Formula; Symmetry; Theory; Static εr
SrAuO2; C2/m; r2SCAN; 14